Calculated properties

With LDA, we obtain for Nb3VAu3 in P-6m2 (remark: not the ground state) a DOS within ~0.4 eV of EF of 1.079 states/eV per atom, a near-EF spin polarization of 5.90 % and a largest local magnetic moment (spin contribution) of 1.594 μ_B.

Calculations on Sn3Sb2Se6 in P-31m with HSEsol+SOC yield a DOS within ~0.4 eV of EF of 0.123 states/eV per atom.

Calculations on ScIr3B2 in P6/mmm with PBEsol yield a DOS within ~0.4 eV of EF of 0.430 states/eV per atom.

Calculations on La6SbAs3Se2 in C2 with r2SCAN yield a DOS within ~0.4 eV of EF of 0.352 states/eV per atom.

Calculations on B19 AuCd with HSE12 yield a DOS within ~0.4 eV of EF of 0.243 states/eV per atom and a frequency of the highest optical mode at Γ in the computed cell of 145.4 cm^-1.

Calculations on Y2ScPt6Pd3 in C2/m with HSE06 yield a DOS within ~0.4 eV of EF of 0.485 states/eV per atom, a frequency of the highest optical mode at Γ in the computed cell of 214.2 cm^-1 and an energy relative to the composition-weighted average of YPt2Pd and ScPt2Pd in their P4/mmm forms of 9.065 meV per atom.

With HSE06, we obtain for Ta10MoW in C2/m (-1.5% biaxial strain in the (001) plane) a DOS within ~0.4 eV of EF of 0.891 states/eV per atom, an energy difference ΔE with respect to the unstrained lattice of 6.858 meV per atom and an avg. in-plane stress (+ = tension) of -4.312 GPa.

With r2SCAN, we obtain for ScNbSn in P4/nmm a DOS within ~0.4 eV of EF of 0.769 states/eV per atom and a frequency of the highest optical mode at Γ in the computed cell of 232.3 cm^-1.

With r2SCAN, we obtain for VTaGe4 in P-1 a DOS within ~0.4 eV of EF of 0.360 states/eV per atom.

Calculations on NbWRu6Si4 in I4/mmm (at 6 GPa) with HISS yield a DOS within ~0.4 eV of EF of 0.315 states/eV per atom.

Calculations on AlB2-type hafnium diboride in P6/mmm with r²SCAN+SOC yield a DOS within ~0.4 eV of EF of 0.093 states/eV per atom.

Calculations on Au2Ge2BiSb in Pm with HSE06 yield a DOS within ~0.4 eV of EF of 0.396 states/eV per atom and an energy relative to the composition-weighted average of AuGeBi and AuGeSb in their P3m1 forms of 5.242 meV per atom.

Calculations on Mg2Ru2O8ClF in Cm with rev-vdW-DF2 yield a DOS within ~0.4 eV of EF of 0.501 states/eV per atom, a near-EF spin polarization of 38.53 % and a largest local magnetic moment (spin contribution) of 0.492 μ_B.

With HSE12s, we obtain for Mg3Hf3NiPd5 in Cmm2 (at 8 GPa) a DOS within ~0.4 eV of EF of 0.448 states/eV per atom.

Calculations on VNbWC3 in I4mm with r2SCAN yield a DOS within ~0.4 eV of EF of 0.492 states/eV per atom and a frequency of the highest optical mode at Γ in the computed cell of 748.3 cm^-1.

Calculations on Zr2InC in Cm with HSE06 yield a DOS within ~0.4 eV of EF of 0.273 states/eV per atom.